Relaxed structures from a DFT study of Sb on Si's site near the interface of SiO2 on Si0.75Ge0.25(001) strained to Si

They can include metastable forms and reference structures, such as a clean host or a free molecule. Learned potentials proposed many of the starting structures, and made any amorphous part.

A periodic cell (Ge40H12O138SbSi225, charge -1), relaxed in HSE06:
416
Lattice="10.8886 10.8886 0 -10.8886 10.8886 0 0.5327 0.1803 30.2467" pbc="T T T"
O -8.054 8.194 0.182
O 2.832 8.199 0.164
O -2.545 2.705 0.27
O -2.553 13.601 0.278
Si 1.679 7.098 0.601
Si -6.936 9.32 0.647
Si 3.956 9.319 0.631
Si -6.439 15.025 0.624
Si 4.424 14.999 0.646
Si 1.68 17.984 0.614
Si -9.588 12.158 0.723
Si 1.286 12.182 0.726
Si -1.429 3.776 0.846
Si -3.418 7.377 0.779
Si -1.728 9.116 0.752
Si 7.268 12.445 0.767
Si -3.627 12.453 0.781
Si -3.418 18.264 0.782
Si -1.725 19.996 0.757
Si -1.44 14.673 0.857
Si 2.853 5.427 1.847
Si 2.837 16.303 1.861
Si -2.556 5.517 1.981
Si -5.291 8.202 1.955
Si 0.106 8.2 1.967
Si 5.596 8.205 1.951
Si -8.057 10.915 1.99
Si 2.828 10.92 1.97
Si -2.563 16.41 1.993
Si 0.106 19.085 1.976
Si -2.583 10.849 2.11
Si 8.31 10.847 2.105
Si 5.693 13.642 2.057
Si -5.203 13.653 2.057
Si 0.074 2.611 2.181
Si 0.061 13.508 2.194
Si 1.531 4.074 3.31
Si -6.673 6.778 3.267
Si 4.218 6.785 3.268
Si 1.48 9.547 3.343
Si -6.671 12.292 3.328
Si 4.215 12.287 3.322
Si 1.518 14.962 3.326
Si -3.884 4.141 3.398
Si -1.179 6.806 3.376
Si -9.411 9.542 3.353
Si -4.023 9.549 3.414
Si 6.867 9.551 3.41
Si -3.89 15.033 3.405
Si -1.181 17.694 3.384
Si -1.265 12.174 3.526
Si 9.629 12.173 3.518
Si -8.014 8.164 4.665
Si -2.584 8.182 4.716
Si 2.876 8.171 4.663
Si -8.007 13.645 4.718
Si 2.881 13.641 4.716
Ge -5.349 16.338 4.749
Ge 5.541 16.331 4.743
Si -2.587 19.072 4.716
Si -2.573 2.75 4.782
Ge 0.157 5.408 4.751
Ge 0.133 10.819 4.839
Ge -5.374 10.911 4.788
Ge 5.513 10.909 4.783
Si -2.577 13.642 4.788
Ge 0.149 16.298 4.763
Ge 0.13 21.705 4.84
Ge -3.943 6.833 6.147
Ge 1.54 6.827 6.134
Si -6.73 9.499 6.136
Si 4.162 9.501 6.138
Ge 1.537 17.715 6.139
Si -1.217 4.056 6.169
Si -1.272 9.477 6.188
Ge -9.368 12.277 6.153
Ge -3.959 12.294 6.182
Ge 1.522 12.279 6.157
Ge 6.93 12.292 6.176
Si -1.221 14.947 6.178
Si -6.692 14.967 6.155
Si 4.194 14.964 6.152
Ge -3.941 17.725 6.152
Si -1.275 20.364 6.189
Si -2.582 5.417 7.515
Si 2.874 5.438 7.545
Si 0.115 8.15 7.531
Si -5.351 8.19 7.527
Si 5.542 8.194 7.531
Si -8.043 10.862 7.532
Si -2.594 10.878 7.547
Si 2.851 10.866 7.535
Si 8.291 10.875 7.546
Si 5.543 13.64 7.547
Si -2.58 16.311 7.525
Si 2.87 16.323 7.544
Si 0.11 19.037 7.533
Si 0.122 2.719 7.556
Si -5.343 13.645 7.553
Si 0.123 13.612 7.561
Si 1.513 4.058 8.886
Si -1.243 6.785 8.87
Si 4.203 6.828 8.908
Si -3.976 9.527 8.888
Si 1.479 9.508 8.882
Si 6.917 9.526 8.898
Si -6.709 12.265 8.865
Si -1.257 12.258 8.915
Si 4.182 12.267 8.873
Si 9.63 12.251 8.911
Si -3.938 14.966 8.898
Si 1.511 14.953 8.898
Si 6.946 14.96 8.889
Si -1.243 17.677 8.885
Si 4.195 17.715 8.906
Si 1.474 20.392 8.882
Si -2.602 8.149 10.211
Si -2.602 19.039 10.231
Ge 0.108 5.394 10.258
Si 2.844 8.193 10.273
Ge -5.37 10.905 10.264
Ge 0.104 10.857 10.288
Ge 5.527 10.909 10.274
Si -8.018 13.612 10.268
Si -2.596 13.63 10.297
Si 2.872 13.617 10.275
Si 8.284 13.619 10.287
Ge -5.315 16.325 10.29
Ge 0.112 16.293 10.279
Ge 5.565 16.317 10.278
Si 2.832 19.073 10.277
Ge 0.096 21.733 10.29
Si -1.299 9.463 11.628
Si -1.248 4.05 11.681
Ge -3.923 6.817 11.682
Ge 1.5 6.783 11.662
Si 9.59 9.46 11.654
Si -6.741 9.558 11.665
Si 4.159 9.561 11.674
Ge -9.371 12.242 11.672
Ge -4.007 12.297 11.702
Ge 1.514 12.258 11.685
Ge 6.892 12.294 11.721
Si -6.678 14.946 11.676
Si -1.247 14.954 11.705
Si 4.207 14.951 11.687
Ge -3.92 17.71 11.712
Ge 1.497 17.68 11.698
Si 0.114 2.693 13.028
Si 2.893 5.415 13.046
Si 0.033 8.095 12.996
Si -5.355 8.218 12.973
Si 5.541 8.235 13.003
Si -2.667 10.808 12.974
Si 8.225 10.805 13.007
Si 0.023 18.985 13.043
Si -2.565 5.414 13.074
Si -8.057 10.875 13.124
Si 2.846 10.893 13.121
Si 0.13 13.612 13.056
Si -2.562 16.31 13.116
Si 2.896 16.301 13.077
Si -5.372 13.662 13.154
Si 5.523 13.671 13.161
Si -1.305 12.175 14.246
Si 4.234 6.872 14.347
Si 1.404 9.426 14.297
Si 9.616 12.149 14.276
Si 1.398 20.32 14.343
Si 1.514 4.039 14.359
Si -4.028 9.506 14.39
Si 6.876 9.508 14.444
Si 1.514 14.958 14.429
Si 4.25 17.767 14.357
Si -1.259 6.78 14.475
Si -6.732 12.28 14.526
Si 4.162 12.3 14.54
Si -3.939 15.009 14.5
Si 6.974 15.019 14.491
Si -1.272 17.68 14.541
Si -0.007 10.748 15.569
Si 2.788 8.155 15.682
Si 10.864 10.713 15.66
Si -2.556 13.51 15.7
Si 8.364 13.528 15.687
Si 2.779 19.007 15.697
Ge 0.18 5.382 15.793
Ge 5.729 5.739 15.822
Ge -5.117 5.753 15.827
Si -2.639 8.204 15.77
Si 2.976 2.955 15.869
Si 8.229 8.198 15.857
Ge -5.348 10.867 15.865
Ge 5.559 10.917 15.89
Si 3.004 13.851 15.918
Ge 0.167 16.297 15.884
O 1.074 11.732 16.303
O -9.864 11.701 16.436
Si -0.82 3.585 16.976
Si 4.144 4.577 17.01
Si -0.848 14.459 16.978
Si 4.209 15.475 17.045
Si 1.784 6.57 17.084
Si -6.966 9.581 17.082
Si 3.924 9.625 17.076
Si -1.499 9.747 17.055
Si -3.655 12.002 17.121
Si 7.272 12.06 17.141
Si 9.38 9.718 17.181
Si 1.806 17.459 17.178
O 2.312 2.635 17.382
Si 0.801 12.881 17.414
O 2.307 13.498 17.415
Si 0.823 2 17.511
Ge 6.859 7.143 17.502
Ge -3.961 7.207 17.494
O 2.986 5.59 17.6
O -2.559 10.879 17.612
O 8.344 10.932 17.622
O 3.034 16.459 17.611
H 2.98 10.557 17.745
H -7.88 10.531 17.761
H -1.276 4.005 18.311
O -6.01 14.748 18.265
O 5.02 14.857 18.311
O 1.087 7.226 18.4
O -0.912 8.963 18.369
O -4.233 12.786 18.426
O 6.798 12.921 18.446
H -1.295 14.679 18.361
O 1.255 18.159 18.498
O -0.962 19.913 18.517
Si -5.559 8.6 18.617
Si 5.31 8.596 18.593
O 0.318 12.136 18.767
O -1.401 16.989 18.791
O 0.467 1.352 18.946
Si -4.718 14.2 19.046
O -3.493 15.236 19.028
O -3.347 4.506 19.116
Si -0.264 7.69 19.137
Si 6.321 14.323 19.088
O -1.299 6.435 19.177
Si -2.898 16.743 19.23
Si -2.878 6.049 19.368
O -5.036 9.933 19.444
O 5.949 9.904 19.376
Sb -0.192 18.553 19.744
O -6.026 7.546 19.789
O 4.72 7.642 19.798
Si 0.024 12.187 20.347
Si 0.11 1.681 20.486
O 1.062 20.029 20.518
O 0.144 8.189 20.621
O -5.189 13.989 20.562
O 5.847 14.087 20.6
O -1.566 12.162 20.717
O 0.569 3.199 20.751
O 9.408 12.382 20.771
Si -5.309 10.485 20.946
Si 5.829 10.467 20.89
O 0.693 13.535 20.899
O -3.077 17.07 20.852
O -3.122 6.334 20.963
O 0.66 10.826 20.966
O 4.816 11.715 21.032
O -6.358 11.707 21.068
O 3.147 3.047 21.319
O 3.281 13.829 21.269
Si -6.255 7.706 21.387
Si 4.713 7.792 21.411
O 7.286 10.898 21.374
O 0.898 0.691 21.501
O 1.788 5.337 21.517
O -3.902 11.029 21.509
Si -6.293 13.272 21.482
Si 4.77 13.269 21.47
Si -0.025 9.488 21.564
O 1.642 15.883 21.638
Si 1.733 3.721 21.734
O -1.617 9.757 21.738
O 3.121 18.154 21.7
Si 0.511 20.896 21.713
O -5.922 9.243 21.793
O 5.235 9.269 21.807
O 9.744 9.978 21.762
Si -2.338 11.207 21.785
Si 8.782 11.274 21.785
Si 1.811 14.261 21.798
O 3.203 7.571 21.931
O 5.638 6.695 22.134
O -5.292 6.75 22.26
Si -3.774 16.958 22.308
Si -3.804 6.156 22.423
Si 2.346 17.028 22.541
Si 2.454 6.318 22.604
O -3.886 15.422 22.834
O -3.856 4.608 22.908
O 0.647 9.234 22.996
O -5.741 13.472 22.993
O 5.258 13.473 22.999
O 1.264 3.325 23.225
O 0.982 20.383 23.188
O -2.167 11.831 23.26
O 8.728 11.879 23.277
O 1.528 13.755 23.302
O 3.52 5.376 23.374
O 3.44 16.213 23.406
O -3.032 17.81 23.479
O 1.301 17.755 23.522
O -3.045 7.001 23.583
O 1.414 6.845 23.711
Si -4.698 14.408 23.802
Si 6.237 14.439 23.848
H 1.816 3.527 23.983
H 1.981 14.163 24.044
Si 0.682 8.188 24.213
Si 0.713 19.125 24.154
O -0.848 18.856 24.396
O -3.711 13.441 24.638
O -0.793 7.781 24.658
Si -2.806 12.106 24.706
Si 8.097 12.127 24.723
O 7.228 13.492 24.698
Si -2.228 18.181 24.832
Si 3.949 5.161 24.9
O -5.525 15.285 24.887
O 5.345 15.288 24.901
Si 3.924 16.038 24.919
Si -2.258 7.245 24.973
O -3.693 10.815 25.165
O 7.175 10.848 25.153
O 2.764 4.238 25.528
O 1.439 8.857 25.452
O 4.066 6.589 25.624
O 2.763 15.107 25.573
O 4.05 17.474 25.624
O 1.384 19.43 25.583
O 9.331 12.34 25.748
O -1.572 12.375 25.716
O -2.008 16.809 25.691
O -2.163 5.833 25.774
O 7.925 8.385 25.792
O -2.936 8.382 25.916
O -5.442 8.839 25.979
O 5.428 8.863 25.983
Si 6.884 9.581 26.126
H -8.07 10.58 26.078
Si -4.001 9.575 26.166
H 2.931 10.728 26.247
O 0.783 2.694 26.374
O 0.776 13.577 26.395
Si -6.326 7.677 26.698
Si 4.54 7.699 26.694
Si -8.732 9.423 26.691
Si 2.187 9.549 26.698
Si 2.051 3.587 26.823
Si -0.736 13.161 26.843
Si -0.709 2.243 26.858
Si 2.045 14.457 26.862
O -1.496 3.621 27.214
Si -1.901 5.194 27.236
O -1.505 14.562 27.157
Si -1.869 16.15 27.163
O -7.607 8.427 27.343
O 3.233 8.441 27.299
O 6.949 10.192 27.639
O -7.743 13.546 27.555
O 3.134 13.516 27.589
O -5.564 15.073 27.649
O -3.968 10.21 27.663
O 5.309 15.049 27.67
O 1.624 4.787 27.805
O -5.456 6.844 27.793
O 5.387 6.877 27.817
O 1.089 10.017 27.794
O 1.625 15.659 27.842
O 1.11 20.852 27.804
O -0.695 6.039 27.943
O -3.27 16.334 27.944
O -0.68 16.952 27.94
O 5.387 12.344 27.991
O -5.508 12.369 28.001
O -0.514 1.195 28.087
O -3.265 5.35 28.08
O -0.578 12.11 28.078
Si -6.301 13.752 28.247
Si 4.585 13.718 28.263
Si 6.044 16.338 28.349
Si -4.833 16.372 28.314
Si -4.73 11.147 28.738
Si 6.181 11.125 28.718
Si 0.594 5.535 28.792
Si 0.112 10.821 28.797
Si 11.033 10.78 28.805
Si 0.59 16.432 28.803
O -0.972 9.783 29.424
O 9.927 9.763 29.426
O 1.41 6.725 29.518
O 5.136 10.198 29.543
O 1.412 17.619 29.527
H -3.169 7.318 29.594
O -5.775 10.224 29.563
H -3.156 18.199 29.595
O -3.659 11.841 29.718
O 7.244 11.828 29.703
O 4.426 14.023 29.846
O -6.478 14.071 29.825
O 0.039 4.47 29.861
O 0.016 15.376 29.871
O -5.033 16.245 29.926
H 2.401 2.379 29.993
H 2.384 13.312 30.013
O 5.787 16.253 29.953
O -9.931 11.253 30.114
O 0.926 11.306 30.1
